Computed values

When elemental iron (001) in Fm-3m (5.1 Å film) is calculated with DFT (r2SCAN) (remark: doubtful), the DOS near E_F (about ±0.2 eV) is 2.497 states/eV per atom.